First-principles data

According to r²SCAN+rVV10, TlIrCl6 (C2) has an effective mass m_n* for electrons 16° away from [101] of 1.0 m0, an effective mass m_n* for electrons 12° away from [10−1] of 1.6 m0 and a b-axis electron effective mass of 3.9 m0. According to DFT (r2SCAN), LaCeCu2O2Se2 (P4mm) has an electron effective mass in the ab plane of 0.87 m0.